Crystal & Symmetry & Method & Shear modulus [GPa] & Young's modulus [GPa] \\
\hline
SnCdAg2Te3S & P1 & r2SCAN & 13 & 37 \\
ZnAu2C4N4 & C2/c & r2SCAN+rVV10 & 12 & 31 \\
IrYGe2 & Immm & r2SCAN & 61 & 158 \\
SnFeRu2 & Fm-3m & r2SCAN & 101 & 263 \\